Relaxed structures from a DFT study of B on Mg's site next to Li on Mg's site in MgO (Fm-3m)

They can include metastable forms and reference structures, such as a clean host or a free molecule. Learned potentials proposed many of the starting structures, and made any amorphous part.

A periodic cell (BLiMg78O80, charge +1, net moment 1 μB), relaxed in HSE06:
160
Lattice="4.2019 8.4039 -8.4039 8.4039 8.4039 4.2019 8.4039 -8.4039 4.2019" pbc="T T T"
O 6.3 6.302 -6.323
Mg 6.306 8.414 -6.313
Mg 8.412 10.516 -6.293
O 8.439 12.619 -6.28
Mg 4.3 6.291 -6.21
Mg 12.529 0.032 -4.199
O 8.388 2.118 -4.204
Mg 10.49 2.146 -4.209
Mg 4.215 4.183 -4.185
O 6.3 4.209 -4.203
Mg 8.397 4.201 -4.212
O 10.503 4.215 -4.205
Mg 12.606 4.209 -4.197
O 4.18 6.307 -4.199
Mg 6.324 6.3 -4.199
O 8.404 6.306 -4.213
Mg 10.508 6.298 -4.206
O 6.307 8.408 -4.215
Mg 8.408 8.402 -4.211
O 10.501 8.382 -4.206
Mg 10.543 10.414 -4.199
O 8.453 10.546 -4.201
O 12.591 10.464 -4.204
O 10.558 12.932 -4.166
O 12.274 14.652 -4.167
B 11.082 14.125 -3.688
Mg 10.51 0.035 -2.183
O 8.433 -0.03 -2.115
O 12.597 -0.028 -2.111
O 2.095 2.094 -2.088
Mg 4.202 2.092 -2.092
O 6.303 2.099 -2.094
Mg 8.406 2.098 -2.115
O 10.505 2.117 -2.095
Mg 12.602 2.114 -2.101
O 14.712 2.101 -2.099
O 4.203 4.204 -2.093
Mg 6.306 4.185 -2.118
O 8.397 4.209 -2.101
Mg 10.502 4.206 -2.098
O 12.601 4.205 -2.098
Mg 14.697 4.205 -2.095
O 6.3 6.308 -2.137
Mg 8.416 6.303 -2.12
O 10.495 6.303 -2.096
Mg 12.595 6.304 -2.1
O 14.681 6.303 -2.113
Mg 16.754 6.315 -2.053
O 8.401 8.405 -2.107
Mg 10.506 8.389 -2.093
O 12.594 8.402 -2.095
Mg 14.698 8.411 -2.094
Mg 8.4 10.503 -2.109
O 10.505 10.502 -2.118
Mg 12.619 10.519 -2.12
O 14.702 10.505 -2.106
Mg 16.8 10.512 -2.098
Mg 14.687 12.588 -2.124
Mg 10.517 12.502 -2.003
O 12.592 12.614 -2.046
Mg 6.299 6.309 -0.142
O 10.503 -4.185 0.012
Mg 6.314 -2.1 -0.015
O 8.453 -2.108 -0.049
O 2.056 -0.047 0.008
Mg 4.211 0 0.001
O 6.314 0.001 -0.003
Mg 8.417 -0.007 -0.02
O 10.512 -0.046 -0.046
Mg 12.599 0.012 -0.004
Mg 2.095 2.098 0.009
O 4.204 2.098 0.011
Mg 6.312 2.093 -0.003
O 8.402 2.091 -0.009
Mg 10.499 2.1 -0.008
O 12.6 2.092 -0.004
Mg 14.707 2.112 -0.005
Mg 4.205 4.203 0.014
O 6.3 4.227 0.004
Mg 8.409 4.192 -0.007
O 10.499 4.208 0.003
Mg 12.592 4.199 0.005
O 14.689 4.192 0.001
Mg 16.778 4.276 0.001
O 8.371 6.307 0.005
Mg 10.5 6.298 0.006
O 12.584 6.305 0.01
Mg 14.662 6.317 -0.006
O 16.673 6.311 -0.021
Mg 8.396 8.402 0.009
O 10.489 8.395 0.012
Mg 12.598 8.41 0.004
O 14.686 8.418 0.002
Mg 16.848 8.364 -0.012
O 18.9 8.541 -0.02
Mg 10.505 10.479 0.027
O 12.591 10.502 0.01
Mg 14.709 10.496 -0.004
Mg 10.506 -2.104 0.104
O 19.018 6.189 1.765
Mg 16.777 6.296 2.017
O 4.204 -4.196 2.097
Mg 6.304 -4.195 2.093
O 8.412 -4.193 2.098
Mg 10.506 -4.213 2.126
Mg 4.22 -2.106 2.099
O 6.316 -2.101 2.086
Mg 8.401 -2.101 2.109
O 10.512 -2.102 2.125
Mg 12.603 -2.099 2.102
O 4.207 0.004 2.098
Mg 6.315 -0.01 2.089
O 8.411 -0.01 2.087
Mg 10.503 0.009 2.113
O 12.607 -0.004 2.098
Mg 14.705 0.017 2.08
O 6.31 2.125 2.133
Mg 8.412 2.115 2.115
O 10.502 2.092 2.093
Mg 12.6 2.104 2.102
O 14.714 2.1 2.097
Mg 6.34 4.185 2.093
O 8.389 4.21 2.06
Mg 10.481 4.192 2.12
O 12.601 4.201 2.099
Mg 14.697 4.202 2.096
O 16.84 4.207 2.091
O 6.281 6.323 2.059
Mg 8.415 6.264 2.095
O 10.47 6.297 2.142
Mg 12.607 6.299 2.102
O 14.694 6.301 2.105
O 8.387 8.372 2.124
Mg 10.49 8.394 2.121
O 12.592 8.399 2.114
Mg 14.708 8.401 2.089
O 8.414 -6.283 4.205
O 10.516 -4.199 4.213
O 8.401 -2.102 4.201
Mg 10.5 -2.098 4.215
O 12.635 -2.1 4.22
Mg 8.416 -0.011 4.204
O 10.51 -0.004 4.204
Mg 12.603 0.006 4.214
O 14.708 -0.022 4.213
Mg 10.493 2.111 4.202
O 12.612 2.096 4.198
Mg 14.707 2.107 4.201
O 16.815 2.098 4.202
Li 8.558 4.041 4.16
O 10.539 4.213 4.201
Mg 12.614 4.19 4.2
O 14.719 4.207 4.189
Mg 16.802 4.205 4.203
Mg 10.592 6.264 4.208
O 12.625 6.307 4.204
O 12.606 0.001 6.3
Mg 14.695 0.056 6.349
O 14.711 2.128 6.283
Mg 16.804 2.111 6.31

A periodic cell (BLiMg78O80), relaxed in HSE06:
160
Lattice="4.2019 8.4039 -8.4039 8.4039 8.4039 4.2019 8.4039 -8.4039 4.2019" pbc="T T T"
O 6.302 6.301 -6.316
Mg 6.306 8.414 -6.308
Mg 8.42 10.527 -6.293
O 8.429 12.611 -6.28
Mg 4.301 6.288 -6.208
Mg 12.523 0.026 -4.197
O 8.387 2.117 -4.202
Mg 10.49 2.135 -4.215
Mg 4.216 4.181 -4.179
O 6.302 4.209 -4.196
Mg 8.397 4.199 -4.207
O 10.505 4.213 -4.206
Mg 12.609 4.207 -4.196
O 4.181 6.307 -4.194
Mg 6.324 6.3 -4.183
O 8.404 6.306 -4.209
Mg 10.508 6.299 -4.203
O 6.308 8.408 -4.21
Mg 8.409 8.406 -4.206
O 10.504 8.388 -4.208
Mg 10.546 10.436 -4.205
O 8.453 10.549 -4.199
O 12.594 10.466 -4.202
O 10.572 12.912 -4.134
O 12.298 14.638 -4.133
B 11.087 14.123 -3.689
Mg 10.511 0.035 -2.182
O 8.43 -0.03 -2.11
O 12.601 -0.026 -2.103
O 2.093 2.092 -2.088
Mg 4.201 2.09 -2.09
O 6.302 2.089 -2.1
Mg 8.405 2.097 -2.115
O 10.507 2.12 -2.09
Mg 12.603 2.115 -2.1
O 14.712 2.1 -2.096
O 4.196 4.197 -2.099
Mg 6.306 4.192 -2.101
O 8.404 4.203 -2.108
Mg 10.503 4.207 -2.099
O 12.604 4.206 -2.098
Mg 14.709 4.216 -2.095
O 6.3 6.307 -2.114
Mg 8.408 6.303 -2.103
O 10.504 6.304 -2.105
Mg 12.6 6.304 -2.101
O 14.686 6.302 -2.111
O 8.407 8.412 -2.114
Mg 10.507 8.39 -2.094
O 12.596 8.402 -2.096
Mg 14.711 8.398 -2.093
Mg 8.398 10.504 -2.108
O 10.508 10.503 -2.116
Mg 12.622 10.518 -2.117
O 14.705 10.503 -2.102
Mg 16.813 10.497 -2.097
Mg 14.689 12.585 -2.118
Mg 16.863 6.31 -2.049
Mg 10.52 12.503 -2.005
O 12.599 12.609 -2.029
O 10.501 -4.185 0.011
Mg 6.31 -2.101 -0.013
O 8.449 -2.108 -0.047
O 2.054 -0.048 0.013
Mg 4.205 -0.001 0.003
O 6.311 0.001 0
Mg 8.415 -0.005 -0.019
O 10.511 -0.046 -0.046
Mg 12.601 0.012 0.001
Mg 2.094 2.097 0.01
O 4.197 2.092 0.01
Mg 6.311 2.106 0.001
O 8.406 2.086 -0.011
Mg 10.498 2.103 -0.007
O 12.6 2.094 -0.003
Mg 14.709 2.114 -0.002
Mg 4.21 4.21 0.011
O 6.299 4.186 -0.027
Mg 8.403 4.199 -0.011
O 10.505 4.205 0.001
Mg 12.592 4.201 0.005
O 14.686 4.191 0.003
Mg 16.782 4.283 0.002
Mg 6.295 6.313 -0.028
O 8.412 6.307 -0.028
Mg 10.488 6.298 0.008
O 12.583 6.305 0.012
Mg 14.67 6.317 -0.013
O 16.663 6.308 -0.002
Mg 8.389 8.395 0.005
O 10.493 8.4 0.009
Mg 12.597 8.407 0.004
O 14.683 8.416 0.005
Mg 16.857 8.354 -0.011
O 18.903 8.547 -0.002
Mg 10.503 10.477 0.029
O 12.591 10.499 0.012
Mg 14.712 10.493 -0.001
Mg 10.507 -2.105 0.104
O 19.017 6.193 1.769
O 6.3 6.306 1.963
Mg 16.774 6.295 2.018
O 4.204 -4.197 2.101
Mg 6.303 -4.203 2.095
O 8.409 -4.195 2.098
Mg 10.504 -4.214 2.127
Mg 4.216 -2.107 2.102
O 6.314 -2.101 2.088
Mg 8.402 -2.101 2.111
O 10.502 -2.102 2.119
Mg 12.609 -2.099 2.12
O 4.207 0.005 2.101
Mg 6.314 -0.002 2.092
O 8.408 -0.008 2.087
Mg 10.502 0.01 2.115
O 12.6 0.002 2.091
Mg 14.705 0.01 2.099
O 6.309 2.135 2.134
Mg 8.403 2.128 2.113
O 10.501 2.093 2.093
Mg 12.599 2.104 2.103
O 14.712 2.108 2.091
O 8.399 4.201 2.055
Mg 10.469 4.201 2.119
O 12.598 4.202 2.101
Mg 14.695 4.202 2.098
O 16.837 4.206 2.097
Mg 6.339 4.276 2.082
Mg 8.326 6.265 2.085
O 10.459 6.297 2.144
Mg 12.599 6.298 2.104
O 14.686 6.301 2.113
O 8.395 8.38 2.125
Mg 10.479 8.384 2.121
O 12.588 8.396 2.116
Mg 14.706 8.4 2.09
O 8.416 -6.284 4.209
O 10.512 -4.205 4.211
O 8.402 -2.102 4.199
Mg 10.515 -2.098 4.221
O 12.594 -2.101 4.187
Mg 8.417 -0.008 4.205
O 10.507 0.001 4.203
Mg 12.611 -0.002 4.213
O 14.709 0.016 4.18
Mg 10.493 2.11 4.204
O 12.606 2.099 4.198
Mg 14.706 2.091 4.208
O 16.819 2.101 4.2
Li 8.552 4.048 4.154
O 10.537 4.21 4.206
Mg 12.61 4.188 4.203
O 14.715 4.206 4.193
Mg 16.8 4.202 4.204
Mg 10.569 6.262 4.204
O 12.617 6.306 4.208
O 12.604 0.002 6.302
O 14.711 2.12 6.286
Mg 16.793 2.096 6.31
Mg 14.7 -0.055 6.354

A periodic cell (BLiMg78O80, charge -1, net moment 1 μB), relaxed in HSE06:
160
Lattice="4.2019 8.4039 -8.4039 8.4039 8.4039 4.2019 8.4039 -8.4039 4.2019" pbc="T T T"
Mg 4.115 6.344 -6.32
O 6.262 6.308 -6.335
Mg 6.263 8.404 -6.33
Mg 8.407 10.505 -6.291
O 12.389 14.797 -4.305
O 8.442 2.064 -4.212
Mg 10.553 2.11 -4.213
O 2.107 4.189 -4.17
Mg 4.19 4.215 -4.207
O 6.308 4.197 -4.209
Mg 8.404 4.194 -4.211
O 10.496 4.206 -4.207
O 4.221 6.298 -4.161
Mg 6.285 6.306 -4.214
O 8.391 6.297 -4.211
Mg 10.499 6.301 -4.208
O 12.601 6.301 -4.202
O 6.3 8.399 -4.198
Mg 8.387 8.402 -4.211
O 10.501 8.386 -4.202
O 8.382 10.48 -4.205
Mg 10.494 10.455 -4.194
O 10.501 12.409 -4.201
Mg 12.515 12.615 -4.211
Mg 10.502 12.677 -2.165
Mg 10.545 -0.086 -2.118
O 8.428 -0.008 -2.123
O 2.115 2.11 -2.096
Mg 4.207 2.107 -2.096
O 6.315 2.106 -2.098
Mg 8.42 2.075 -2.116
O 10.507 2.063 -2.135
Mg 12.604 2.062 -2.127
O 14.709 2.104 -2.105
O 4.219 4.207 -2.081
Mg 6.308 4.198 -2.103
O 8.406 4.192 -2.107
Mg 10.506 4.19 -2.108
O 12.593 4.2 -2.099
Mg 14.707 4.203 -2.087
O 6.313 6.301 -2.099
Mg 8.406 6.301 -2.114
O 10.498 6.298 -2.106
Mg 12.601 6.299 -2.107
O 14.681 6.305 -2.115
O 8.403 8.399 -2.105
Mg 10.507 8.405 -2.1
O 12.603 8.402 -2.104
Mg 14.7 8.403 -2.095
Mg 8.415 10.524 -2.117
O 10.506 10.483 -2.085
Mg 12.59 10.515 -2.108
O 14.705 10.514 -2.104
Mg 16.804 10.504 -2.097
O 12.597 12.632 -2.122
Mg 14.68 12.623 -2.116
O 16.797 12.608 -2.105
O 12.602 -0.002 -2.049
Mg 16.809 6.314 -2.01
B 19.347 6.744 -0.377
O 18.996 8.191 -0.103
Mg 6.312 -2.101 -0.011
O 8.386 -2.1 0.029
O 2.147 0.002 -0.006
Mg 4.206 0.01 0
O 6.31 0 -0.008
Mg 8.417 -0.017 -0.007
O 10.501 0.015 0.041
Mg 12.6 -0.004 0.006
Li 0.087 0.091 -0.015
Mg 2.087 2.084 0.005
O 4.216 2.114 0.007
Mg 6.31 2.102 0.009
O 8.408 2.099 -0.005
Mg 10.507 2.082 -0.005
O 12.596 2.1 0.007
Mg 14.707 2.106 -0.005
Mg 4.216 4.208 0.027
O 6.316 4.237 0.038
Mg 8.403 4.194 0.004
O 10.497 4.196 -0.005
Mg 12.598 4.185 -0.003
O 14.676 4.182 -0.001
Mg 16.87 4.266 0.006
Mg 6.32 6.315 -0.039
O 8.402 6.301 -0.012
Mg 10.513 6.306 -0.012
O 12.587 6.301 0
Mg 14.654 6.293 0.009
O 16.609 6.301 0.001
Mg 16.814 8.316 -0.01
Mg 8.424 8.431 -0.024
O 10.517 8.403 -0.01
Mg 12.599 8.418 0.001
O 14.682 8.425 -0.004
Mg 10.506 10.522 -0.009
O 12.61 10.52 -0.002
Mg 14.709 10.499 -0.004
Mg 10.502 -2.107 0.055
Mg 16.877 6.301 2.037
Mg 8.467 6.357 2.047
O 8.43 8.434 2.005
Mg 6.308 -4.195 2.094
O 8.405 -4.197 2.104
Mg 10.512 -4.208 2.115
Mg 4.192 -2.096 2.093
O 6.293 -2.103 2.103
Mg 8.4 -2.104 2.107
O 10.517 -2.102 2.134
Mg 12.616 -2.102 2.113
O 4.2 -0.008 2.101
Mg 6.303 -0.008 2.093
O 8.405 -0.006 2.109
Mg 10.506 0.005 2.114
O 12.61 0.001 2.119
Mg 14.709 0.01 2.091
O 6.309 2.074 2.084
Mg 8.4 2.093 2.106
O 10.502 2.109 2.112
Mg 12.603 2.106 2.102
O 14.702 2.104 2.103
O 4.227 4.225 2.112
O 8.402 4.218 2.099
Mg 10.494 4.202 2.108
O 12.591 4.204 2.107
Mg 14.713 4.216 2.088
O 16.808 4.208 2.098
O 10.504 6.309 2.103
Mg 12.603 6.31 2.107
O 14.679 6.305 2.118
Mg 10.489 8.428 2.116
O 12.608 8.412 2.097
Mg 14.714 8.392 2.093
Mg 6.315 4.2 2.19
O 18.907 6.303 2.303
O 6.412 6.414 2.318
O 8.404 -6.256 4.195
Mg 8.413 -4.201 4.204
O 10.521 -4.195 4.213
Mg 10.515 -2.103 4.221
O 12.65 -2.094 4.247
Mg 8.409 -0.006 4.204
O 10.514 -0.002 4.209
Mg 12.607 0.002 4.214
O 14.708 0 4.192
O 8.42 2.076 4.201
Mg 10.491 2.111 4.206
O 12.6 2.111 4.207
Mg 14.714 2.123 4.186
O 16.805 2.119 4.187
O 10.461 4.245 4.197
Mg 12.598 4.213 4.201
O 14.702 4.203 4.202
Mg 16.823 4.215 4.195
O 12.603 6.302 4.205
Mg 10.51 6.354 4.194
Mg 14.759 0.068 6.249
O 12.622 0.003 6.303
O 14.71 2.108 6.303
Mg 16.829 2.091 6.316

A periodic cell (BLiMg78O80, charge +1, net moment 1 μB), relaxed in DD-r2SCAN (33.3% exact exchange):
160
Lattice="4.1658 8.3316 -8.3316 8.3316 8.3316 4.1658 8.3316 -8.3316 4.1658" pbc="T T T"
O 6.246 6.248 -6.268
Mg 6.252 8.341 -6.258
Mg 4.263 6.239 -6.158
Mg 8.337 10.424 -6.239
O 8.366 12.51 -6.227
Mg 12.421 0.032 -4.163
O 8.316 2.099 -4.168
Mg 10.399 2.126 -4.17
O 6.245 4.172 -4.168
Mg 8.324 4.165 -4.175
O 10.413 4.179 -4.168
Mg 12.498 4.173 -4.161
Mg 6.269 6.246 -4.164
Mg 10.418 6.244 -4.17
O 4.145 6.252 -4.163
O 8.332 6.251 -4.177
O 6.252 8.336 -4.178
Mg 8.335 8.33 -4.174
O 10.411 8.311 -4.17
Mg 10.452 10.328 -4.162
O 12.483 10.374 -4.168
O 8.379 10.455 -4.165
Mg 4.178 4.147 -4.15
O 10.464 12.819 -4.132
O 12.169 14.529 -4.132
B 10.982 14.007 -3.655
Mg 10.418 0.034 -2.164
O 8.358 -0.027 -2.095
O 12.49 -0.028 -2.092
O 2.077 2.076 -2.071
Mg 4.166 2.075 -2.075
O 6.248 2.081 -2.077
Mg 8.333 2.08 -2.097
O 10.414 2.099 -2.076
Mg 12.493 2.095 -2.083
O 14.585 2.083 -2.081
Mg 6.251 4.148 -2.1
O 4.167 4.168 -2.075
O 8.325 4.173 -2.084
Mg 10.411 4.17 -2.08
O 12.492 4.169 -2.079
Mg 14.568 4.167 -2.077
Mg 8.345 6.248 -2.102
O 10.405 6.249 -2.078
Mg 12.487 6.25 -2.082
O 14.552 6.248 -2.094
O 6.246 6.252 -2.121
O 8.328 8.332 -2.088
Mg 10.415 8.318 -2.075
O 12.485 8.33 -2.078
Mg 14.57 8.34 -2.076
Mg 8.327 10.412 -2.09
O 10.414 10.411 -2.099
Mg 12.509 10.428 -2.102
O 14.575 10.415 -2.088
Mg 16.654 10.422 -2.08
Mg 14.561 12.48 -2.106
Mg 16.596 6.26 -2.033
Mg 10.424 12.394 -1.987
O 12.482 12.508 -2.032
Mg 6.247 6.253 -0.152
O 10.412 -4.151 0.011
Mg 6.26 -2.082 -0.015
O 8.379 -2.09 -0.048
O 2.039 -0.046 0.007
Mg 4.173 -0.001 0.001
O 6.259 0.001 -0.003
Mg 8.344 -0.006 -0.019
O 10.421 -0.044 -0.045
Mg 12.492 0.012 -0.003
Mg 2.077 2.08 0.008
O 4.168 2.08 0.011
Mg 6.257 2.076 -0.004
O 8.33 2.074 -0.007
Mg 10.409 2.082 -0.008
O 12.491 2.075 -0.003
Mg 14.581 2.094 -0.004
Mg 4.169 4.168 0.014
O 6.246 4.192 0.006
Mg 8.337 4.156 -0.007
O 10.408 4.172 0.004
Mg 12.484 4.163 0.005
O 14.562 4.156 0.001
Mg 16.633 4.239 0.001
Mg 10.41 6.243 0.004
O 8.298 6.251 0.007
O 12.476 6.25 0.01
Mg 14.537 6.263 -0.003
O 16.532 6.256 -0.019
Mg 8.323 8.329 0.009
O 10.399 8.323 0.012
Mg 12.49 8.337 0.003
O 14.559 8.345 0.002
Mg 16.702 8.292 -0.011
O 18.738 8.464 -0.019
Mg 10.414 10.389 0.026
O 12.483 10.412 0.009
Mg 14.582 10.406 -0.004
Mg 10.416 -2.086 0.096
O 18.853 6.137 1.76
O 8.316 4.175 2.045
Mg 16.632 6.243 2
O 4.167 -4.159 2.079
Mg 6.249 -4.159 2.076
O 8.339 -4.158 2.08
Mg 10.415 -4.176 2.106
Mg 4.184 -2.088 2.081
O 6.261 -2.083 2.068
Mg 8.33 -2.083 2.089
O 10.421 -2.084 2.105
Mg 12.493 -2.081 2.084
O 4.17 0.004 2.08
Mg 6.26 -0.01 2.072
O 8.338 -0.01 2.069
Mg 10.413 0.008 2.094
O 12.499 -0.005 2.081
Mg 14.578 0.017 2.064
O 6.255 2.104 2.114
Mg 8.34 2.095 2.097
O 10.412 2.074 2.076
Mg 12.492 2.085 2.084
O 14.587 2.081 2.079
Mg 6.284 4.135 2.074
Mg 10.393 4.154 2.102
O 12.493 4.164 2.082
Mg 14.57 4.166 2.078
O 16.694 4.17 2.074
Mg 8.356 6.211 2.076
O 10.383 6.243 2.123
Mg 12.498 6.244 2.085
O 14.566 6.247 2.087
O 6.229 6.266 2.06
O 8.314 8.299 2.105
Mg 10.401 8.323 2.102
O 12.484 8.327 2.095
Mg 14.581 8.329 2.071
Li 8.483 4.008 4.126
O 8.341 -6.23 4.169
O 10.425 -4.163 4.177
O 8.329 -2.084 4.164
Mg 10.41 -2.08 4.177
O 12.53 -2.083 4.188
Mg 8.342 -0.011 4.168
O 10.42 -0.005 4.168
Mg 12.495 0.004 4.178
O 14.582 -0.027 4.181
Mg 10.402 2.092 4.166
O 12.503 2.077 4.162
Mg 14.58 2.088 4.164
O 16.669 2.079 4.166
O 10.448 4.176 4.165
Mg 12.506 4.154 4.165
O 14.591 4.17 4.154
Mg 16.657 4.168 4.167
Mg 10.497 6.211 4.173
O 12.515 6.253 4.168
O 12.498 0 6.246
O 14.584 2.111 6.23
Mg 14.568 0.068 6.296
Mg 16.661 2.093 6.255

A periodic cell (BLiMg78O80), relaxed in DD-r2SCAN (33.3% exact exchange):
160
Lattice="4.1658 8.3316 -8.3316 8.3316 8.3316 4.1658 8.3316 -8.3316 4.1658" pbc="T T T"
O 6.248 6.248 -6.262
Mg 6.252 8.342 -6.255
Mg 4.263 6.235 -6.158
O 8.355 12.502 -6.228
O 8.316 2.098 -4.167
Mg 10.4 2.116 -4.18
O 6.248 4.173 -4.163
Mg 8.325 4.163 -4.172
O 10.415 4.177 -4.171
Mg 12.5 4.171 -4.162
Mg 10.417 6.246 -4.169
O 4.146 6.253 -4.16
O 8.332 6.253 -4.175
O 6.254 8.336 -4.175
Mg 8.337 8.335 -4.171
O 10.413 8.319 -4.173
Mg 10.455 10.353 -4.17
O 12.486 10.376 -4.167
O 8.379 10.459 -4.164
Mg 4.18 4.147 -4.145
Mg 6.269 6.247 -4.15
O 10.479 12.796 -4.1
O 12.198 14.515 -4.098
B 10.987 14.007 -3.663
Mg 10.42 0.034 -2.164
O 8.356 -0.027 -2.092
O 12.493 -0.026 -2.086
O 2.075 2.075 -2.073
Mg 4.165 2.073 -2.074
O 6.247 2.073 -2.083
Mg 8.333 2.08 -2.098
O 10.417 2.101 -2.075
Mg 12.495 2.096 -2.084
O 14.585 2.083 -2.079
O 4.16 4.162 -2.082
Mg 6.251 4.157 -2.084
O 8.331 4.167 -2.091
Mg 10.412 4.171 -2.082
O 12.495 4.17 -2.082
Mg 14.582 4.18 -2.079
Mg 8.336 6.249 -2.087
O 10.413 6.25 -2.088
O 14.561 6.248 -2.093
O 6.246 6.253 -2.097
Mg 12.492 6.25 -2.084
O 8.335 8.339 -2.097
Mg 10.416 8.32 -2.078
O 12.488 8.33 -2.079
Mg 14.585 8.327 -2.077
Mg 8.326 10.413 -2.09
O 10.417 10.413 -2.098
Mg 12.513 10.428 -2.101
O 14.578 10.413 -2.086
Mg 14.563 12.478 -2.102
Mg 16.716 6.256 -2.034
Mg 10.428 12.397 -1.991
O 12.489 12.503 -2.016
O 10.411 -4.149 0.009
Mg 6.255 -2.082 -0.014
O 8.375 -2.089 -0.047
O 2.037 -0.046 0.011
Mg 4.168 -0.001 0.002
O 6.256 0.002 -0.001
Mg 8.342 -0.003 -0.019
O 10.42 -0.044 -0.047
Mg 12.493 0.012 0
Mg 2.076 2.079 0.007
O 4.161 2.075 0.008
Mg 6.256 2.089 0
O 8.334 2.07 -0.012
Mg 10.408 2.085 -0.008
O 12.492 2.076 -0.005
Mg 14.582 2.096 -0.003
Mg 4.173 4.174 0.009
O 6.245 4.152 -0.027
Mg 8.331 4.163 -0.012
O 10.414 4.168 -0.001
Mg 12.484 4.165 0.003
O 14.56 4.156 0.002
Mg 16.638 4.245 0
Mg 10.398 6.244 0.007
Mg 6.241 6.258 -0.028
O 8.338 6.253 -0.028
O 12.475 6.251 0.009
Mg 14.545 6.262 -0.013
O 16.525 6.253 -0.003
Mg 8.317 8.323 0.004
O 10.403 8.328 0.007
Mg 12.489 8.335 0.002
O 14.558 8.344 0.003
Mg 16.71 8.283 -0.013
Mg 20.749 8.357 0.002
O 18.741 8.469 -0.003
Mg 10.413 10.388 0.026
O 12.483 10.41 0.009
Mg 14.585 10.404 -0.003
Mg 10.417 -2.086 0.096
O 18.851 6.143 1.758
O 8.326 4.165 2.038
Mg 16.631 6.243 2.001
O 6.246 6.251 1.951
O 4.168 -4.16 2.082
Mg 6.248 -4.166 2.076
O 8.336 -4.159 2.079
Mg 10.413 -4.176 2.106
Mg 4.179 -2.088 2.082
O 6.259 -2.082 2.068
Mg 8.33 -2.082 2.09
O 10.412 -2.083 2.097
Mg 12.5 -2.081 2.099
O 4.17 0.006 2.082
Mg 6.259 0 2.073
O 8.335 -0.007 2.067
Mg 10.412 0.009 2.094
O 12.492 0.002 2.072
Mg 14.578 0.009 2.08
Mg 4.181 2.105 2.091
O 6.254 2.117 2.113
Mg 8.331 2.11 2.094
O 10.411 2.075 2.073
Mg 12.491 2.087 2.084
O 14.585 2.09 2.072
Mg 6.283 4.238 2.064
Mg 10.38 4.165 2.099
O 12.489 4.167 2.082
Mg 14.569 4.167 2.078
O 16.692 4.17 2.078
Mg 8.256 6.213 2.066
O 10.37 6.244 2.122
Mg 12.489 6.244 2.084
O 14.561 6.247 2.092
O 8.323 8.309 2.104
Mg 10.389 8.314 2.099
O 12.48 8.325 2.095
Mg 14.579 8.329 2.071
O 14.582 0.015 4.144
Li 8.477 4.016 4.118
O 8.343 -6.23 4.171
O 10.42 -4.169 4.173
O 8.33 -2.083 4.161
Mg 10.424 -2.079 4.183
O 12.486 -2.083 4.151
Mg 8.344 -0.007 4.167
O 10.416 0.001 4.164
Mg 12.502 -0.002 4.175
Mg 10.402 2.093 4.166
O 12.498 2.082 4.16
Mg 14.579 2.074 4.17
O 16.674 2.084 4.163
O 10.447 4.174 4.168
Mg 12.502 4.154 4.165
O 14.588 4.17 4.156
Mg 16.655 4.166 4.166
Mg 10.471 6.208 4.167
O 12.507 6.252 4.17
O 12.495 0.003 6.246
O 14.584 2.101 6.232
Mg 14.573 -0.053 6.297
Mg 12.502 2.075 6.251
Mg 16.649 2.078 6.254
